pristine (100) surface of TiN, reaction Co(CO)3(NO) → O* + C3CoNO3* at a full inhibitor layer of aniline (bound by aniline → C6H6N* + ½ H2; 4.5 per nm²), 1.78 nm² supercell; r2SCAN+rVV10; reacting N-O distance at the transition state: 1.77 Å; reacting N-Ti distance at the transition state: 1.92 Å; reacting O-Ti distance at the transition state: 1.94 Å